DFT results

compound & system & method & remark & work of cleaving inside the Cu, leaving its interfacial layer attached [J/m²] \\
\hline
coincidence interface of Cu(111) with Ta-terminated rock-salt TaN(111) & 13:9 coincidence cell, rotation angle 13.9°, TaN strained by -2.3% and -2.3% & DFT-PBEsol & not checked against measurements; an idealized interface; the partner has distorted & 3.02 \\
the coincidence interface of Cu(111) with bcc Ta(110) & matched at 14:10 surface cells, rotated by 10.2°, Ta strained by 3.1% and -2.7% & r²SCAN+rVV10 & not checked against measurements; an idealized interface & 3.69 \\
coincidence interface of Cu(111) with β-Si3N4(0001) & 9:1 coincidence cell, rotation angle 0°, Si3N4 strained by -0.3% and -0.3% & DFT-PBEsol & not checked against measurements; an idealized interface & 2.78 \\